Simulation summary

Within r²SCAN+U, NiV2O6 (C2/m) is found to have an electron effective mass m<sub>e</sub>* along the b direction of 2.1 mₑ, an effective mass m<sub>n</sub>* for electrons 8° away from the a axis of 11 mₑ and an effective electron mass at 8° to the ab-plane normal of 41 mₑ.
Within r²SCAN+U, BaMnO(BO3) (Pnma) is found to have an electron m* (∥ c) of 4.5 mₑ, an electron effective mass m<sub>e</sub>* along the b direction of 6.3 mₑ and a m<sub>e</sub>* along a of 6.7 mₑ.
Within r²SCAN+rVV10, ScK<sub>2</sub>P<sub>2</sub>S<sub>7</sub> (P-1) is found to have an electron mass 5° off the [101] direction of 1.0 mₑ, an electron mass 29° off the [11−1] direction of 2.9 mₑ and an electron effective mass at 7° from the normal to the ac plane of 17 mₑ.
Rb2PdTe3O12 (R-3m) was studied in r2SCAN meta-GGA, where its m<sub>e</sub>* (∥ ab) equals 1.1 mₑ and its electron m* (∥ c) equals 2.3 mₑ.
Within r²SCAN+rVV10, LaLiCsCl<sub>5</sub> (C2/c) is found to have an electron m* (∥ c) of 28 mₑ.
C<sub>22</sub>H<sub>32</sub>N<sub>4</sub>O<sub>4</sub> (P-1) was studied in r²SCAN+rVV10, where its m<sub>n</sub>* at 3° to the bc-plane normal equals 1.2 mₑ, its electron effective mass at 2° from the normal to the ac plane equals 5.3 mₑ and its m<sub>e</sub>* at 3° from c equals 13 mₑ.
SnSr<sub>5</sub>S<sub>6</sub> (C2/m) was studied in r²SCAN+rVV10, where its effective mass of electrons in the [101] direction equals 0.44 mₑ, its electron effective mass m<sub>e</sub>* along the b direction equals 0.44 mₑ and its effective mass of electrons in the [10−1] direction equals 0.45 mₑ.
Within r²SCAN+rVV10, C4H14ClErO9 (C2/c) is found to have a m<sub>n</sub>* at 18° to the bc-plane normal of 3.6 mₑ, an electron effective mass m<sub>e</sub>* along the b direction of 23 mₑ and a m<sub>e</sub>* at 18° from c of 39 mₑ.
Within r²SCAN+rVV10, ThPb<sub>3</sub>Na<sub>2</sub>S<sub>6</sub> (C2/m) is found to have an effective mass m<sub>n</sub>* for electrons 5° away from the a axis of 0.31 mₑ, an electron effective mass m<sub>e</sub>* along the b direction of 0.36 mₑ and an effective electron mass at 5° to the ab-plane normal of 1.0 mₑ.
CaKAsI<sub>6</sub> (P312) was studied in r²SCAN+rVV10, where its m<sub>e</sub>* (∥ ab) equals 1.8 mₑ and its electron m* (∥ c) equals 0.88 mₑ.
AcMoO4 (I41/a) was studied in r²SCAN+U, where its m<sub>e</sub>* (∥ ab) equals 4.4 mₑ and its electron m* (∥ c) equals 7.2 mₑ.
CeRbSe<sub>4</sub> (P4/nbm) was studied in r²SCAN+rVV10, where its m<sub>e</sub>* (∥ ab) equals 0.68 mₑ and its electron m* (∥ c) equals 11 mₑ.
SnCoBr<sub>6</sub> (C2/c) was studied in r²SCAN+U+rVV10, where its electron effective mass m<sub>e</sub>* along the b direction equals 1.2 mₑ, its m<sub>e</sub>* along a equals 5.5 mₑ and its electron m* (∥ c) equals 43 mₑ.
Within r²SCAN+rVV10, CsRbK2OI2 (I4mm) is found to have a m<sub>e</sub>* (∥ ab) of 0.36 mₑ and an electron m* (∥ c) of 0.39 mₑ.
alpha-B (R-3m) was studied in r2SCAN meta-GGA, where its m<sub>e</sub>* (∥ ab) equals 0.61 mₑ and its electron m* (∥ c) equals 1.5 mₑ. When B (β-rhombohedral, R-3m) is measured, the electron mass is 4.5 m_e.
NpSe<sub>4</sub>Br<sub>6</sub> (P-1) was studied in r²SCAN+rVV10, where its m<sub>e</sub>* at 5° from c equals 0.54 mₑ, its effective mass m<sub>n</sub>* for electrons 4° away from the a axis equals 2.6 mₑ and its electron effective mass at 5° from the normal to the ac plane equals 16 mₑ.